When bulk diffusion of Pb in Rh is calculated with RPBE (remark: the same calculation in r2SCAN missed its lab check), the energy penalty for substitutional occupancy by Pb relative to its most stable state there is 0.00 eV and the relative energy of the substitutional Pb–vacancy pair on Rh sites, referenced to the most stable Pb state there is 1.20 eV.